Calculated properties

We ran r2SCAN on Cr3Si4 [I4/mmm] and found that its g(EF) is 0.36 per eV per atom.